Calculated properties

With HSE06, we obtain for an O vacancy near the interface of SiO2 on Si0.75Ge0.25(001) strained to Si (2.0 Å into the amorphous SiO2 from interface 1, total charge 0, reaction: Si-Si + HF → Si-F + H-Si) (remark: one path at one site in one model; may include a change elsewhere in the stack; not checked against measurements) a relative energy of the initial state (zero: separated neutral site and HF gas molecule) of -0.01 eV, a TS energy referenced to the separated reactants, neutral site and gas-phase HF of 1.14 eV and a final-state energy, EFS, with the bare neutral site and HF in the gas phase as the energy zero of -1.46 eV. Calculations on the band of the rock of CH3 bonded to Si (the 3rd highest in wavenumber of 3 such; one mode per cell) at the reacting site after the step Hf-O-H* + SiMe3(NMe2) → Hf-O-SiMe3* + HNMe2 (earlier: HfCl4 binds at O-H and loses Cl as HCl, then H2O replaces the grafted group's Cl with OH, releasing HCl (three times)) on SiO2(101) (α-cristobalite, 4.9 single silanols/nm²) (in-plane cell area of 1.6 nm²) with r²SCAN+rVV10 (remark: not checked against measurements; the product may have lower forms) yield a surface-normal component of the infrared intensity per cell of 0.1 km/mol. Calculations on a Si dangling bond (backed by two Si and one O) near the interface of SiO2 on Si(001) under 1.5% biaxial tension (0.7 Å into the Si from interface 2, total charge 0, reaction: Si• + H2 → Si-H + H) with HISS (remark: one path at one site in one model; the same calculation in HSE06 missed its lab check) yield a total-energy change from separated reactants to separated products of 1.09 eV. Calculations on the reaction TaCp(NH)(CO)* → TaCp(NH)* + CO* on N-terminated ε-TaN(10-11) with r²SCAN+rVV10//rev-vdW-DF2 (remark: the same calculation in rev-vdW-DF2 missed its lab check) yield a transition-state energy relative to the adsorbed reactant of 1.27 eV.